DFT results

When the reaction O-In(NMe2)2* + H2O → O-In(NMe2)(OH)* + HNMe2 (co-reactant's ligand exchange; following O-H* + In(NMe2)3 → O-In(NMe2)2* + HNMe2; the grafted In is bonded to one O and two OH of the surface) on hydroxylated β-Ga₂O₃(010) surface (5.8 terminal OH nm⁻², 5.8 bridging OH nm⁻²) (periodic surface cell, 1.37 nm²) is calculated with rev-vdW-DF2//r2SCAN+rVV10 (remark: r2SCAN+rVV10 missed its lab check on barriers; a barrierless path may exist; a higher saddle may lie on the way; the saddle covers only a later part of the step), the activation barrier (from the start of the path) is 0.03 eV and the transition-state energy (relative to the separated reactants) is -1.06 eV.
When the reaction Sn-O + NH3 → Sn-NH2 + H-O of one molecule with one Sn-O bond in amorphous ZnSnO₃ network (scission of one typical 2.04 Å bond, first shell of attacked Sn: 6 O, of departing O: 2 Sn + 1 Zn, O-centered angles involving this bond 127° and 128°) is calculated with PBE0-D3(BJ) on r2SCAN+rVV10 geometries (remark: barely checked against measurements; a learned potential made the glass; other bonds change too; probably about 0.2 eV too low, to judge by coupled cluster on molecules; the search is unsure in glasses with a metal; includes the molecule's move from another atom, where it may react more easily; a higher saddle may lie on the way), the activation barrier (from the molecule's lowest state beside the bond) is 1.19 eV.
We ran rev-vdW-DF2//r2SCAN+rVV10 on the reaction O-H* + VCp2 → O-V(C5H5)* + CpH (first ligand exchange) on hydroxylated (101) surface of α-cristobalite SiO₂, 4.9 OH nm⁻², all single silanols (periodic surface cell, 1.63 nm²) (remark: r2SCAN+rVV10 missed its lab check on barriers; a second program differs on some of this step's energies) and found that its activation barrier (from the adsorbed state) is 1.12 eV, its transition-state energy (relative to the separated reactants) is 0.50 eV, its reverse barrier (from the adsorbed products) is 0.85 eV and its overall barrier (largest rise from any state to a later one, desorption included) is 1.52 eV.
We ran HSE06-D3(BJ)//r2SCAN+rVV10 on the reaction WF6 → WF5* + F* (dissociative adsorption) on bare monoclinic HfO₂(1̄11) (periodic surface cell, 1.31 nm²) (remark: r2SCAN+rVV10 missed its lab check on barriers) and found that its activation barrier (from the adsorbed state) is 0.29 eV, its transition-state energy (relative to the separated reactants) is -2.38 eV and its reverse barrier is 0.37 eV.